Simulation summary

Within r2SCAN ΔSCF, B on Al's site next to Hf on Al's site in wurtzite AlN (P63mc) (charge +1, atom: N with 1 B at 1.69 Å, 2 Al at 1.94 to 1.95 Å and 1 Hf at 2.05 Å, 1.7 Å from the defect) (remark: such values missed their lab check) is found to have a change in nitrogen 1s binding energy from its perfect-crystal value of 0.71 eV, a N 1s initial-state CLS vs. defect-free bulk of 0.99 eV and a ΔE_B(N 1s) due to final-state effects (vs. the pristine host) of -0.28 eV.

Within PBEsol ΔSCF on r2SCAN+rVV10 geometries, an N atom (bonded to H and 2 Si; donating an H bond to O) of intact adsorbed SiMe3(NHSiMe3) on clean monoclinic HfO2(001) surface (θ = 0.95 nm⁻²) (remark: not checked against measurements; the surface is metastable, as it has a lower form; at best metastable, as a reacted form is lower; a bond of the surface opens) is found to have a N 1s core-level shift with respect to N with H and 2 Si neighbors in free SiMe3(NHSiMe3) of -0.28 eV.

An N atom (bonded to H and 2 C, and to Si of the surface) of intact adsorbed pyrrole on bare NiSi(010), in the setting Pnma, whose b is the shortest axis (coverage 0.89 per nm²) was studied in r2SCAN ΔSCF on r2SCAN+rVV10 geometries (remark: not checked against measurements; the thin slab distorts; the surface is metastable, as it has a lower form), where its core-level N 1s binding-energy shift (relative to N bonded to H and 2 C in gaseous pyrrole, after adding the adsorbate-free surface's work function) equals -0.88 eV, its initial-state part of the N 1s shift (relative to N bonded to H and 2 C in gaseous pyrrole, after adding the adsorbate-free surface's work function) equals 2.05 eV and its final-state (screening) part of the N 1s shift (relative to N bonded to H and 2 C in gaseous pyrrole, after adding the adsorbate-free surface's work function) equals -2.93 eV.

An N atom (in a molecule with no bond to the surface; bonded to 2 C and W; one of 2 alike) of intact adsorbed W(NtBu)2(NMe2)2 on hydroxylated α-Al2O3(0001) (15.3 bridging OH/nm²) (θ = 0.73 nm⁻²) was studied in HSE06 ΔSCF on r2SCAN+rVV10 geometries (remark: not checked against measurements), where its ΔBE N 1s (ref. N bonded to 2 C and W in gaseous W(NtBu)2(NMe2)2) equals -0.71 eV.

Within PBEsol ΔSCF on r2SCAN+rVV10 geometries, an N atom (bonded to 2 C and Sn, and to Si of the surface; one of 2 alike) of intact adsorbed Sn(NMe2)4 on dehydrated amorphous SiO2 surface exposing strained silicon atoms and bearing 1.4 free OH groups per square nanometer (θ = 0.69 nm⁻²) (remark: not checked against measurements; one small patch, and a learned potential made the glass; the surface is metastable, as it has a lower form) is found to have a N 1s core-electron binding energy shift (ΔCEBE) relative to N attached to 2 C and one Sn in gaseous Sn(N(CH3)2)4 of 1.63 eV.

An N atom (bonded to 4 Si at 1.78 to 1.96 Å; 2.1 Å from the defect's centre; 4.1 Å into the amorphous Si3N4 from the interface at the N face (000-1) of Al0.25Ga0.75N) at an N vacancy (charge +3; 4.0 Å into the amorphous Si3N4 from the interface at the N face (000-1) of Al0.25Ga0.75N) in a stack of Si3N4/Al0.25Ga0.75N (polar faces) was studied in r2SCAN ΔSCF on HSE06 geometries (remark: atoms' shifts narrowly missed their lab check; one small model of the interface), where its ΔBE (N 1s, same atom, with defect minus without) equals 2.73 eV.

An N atom (bonded to 1 H at 1.01 Å and 3 Ga at 1.95 to 1.96 Å; bonded to the added H; 6.2 Å into the GaN from the interface at the N face (000-1) of GaN) at interstitial H (charge +1; 5.2 Å into the GaN from the interface at the N face (000-1) of GaN) in a stack of Si3N4/GaN (polar faces) was studied in PBEsol ΔSCF on HSE06 geometries (remark: atoms' shifts narrowly missed their lab check; one small model of the interface), where its ΔBE (N 1s, same atom, with defect minus without) equals 1.10 eV, its N 1s chemical shift due to initial-state effects, relative to the same atom in the defect-free system equals 0.75 eV and its screening part of the defect-induced N 1s core-level shift (same atom, with vs. without the defect) equals 0.35 eV.

Within r2SCAN ΔSCF on r2SCAN+rVV10 geometries, an N atom (bonded to 2 C and Si, and to Ta of the surface; one of 2 alike) of intact adsorbed SiH2(NEt2)2 on clean (100) facet of the cubic polymorph of TaN (distorted structure) (θ = 0.65 nm⁻²) (remark: not checked against measurements; the thin slab distorts; the surface is metastable, as it has a lower form; the slab is probably too thin, so it may be 0.4 eV off; the hole is probably overscreened in this small cell) is found to have a core-level N 1s binding-energy shift (relative to N bonded to 2 C and Si in gaseous SiH2(NEt2)2, after adding the adsorbate-free surface's work function) of -0.35 eV and a final-state (screening) part of the N 1s shift (relative to N bonded to 2 C and Si in gaseous SiH2(NEt2)2, after adding the adsorbate-free surface's work function) of -2.31 eV.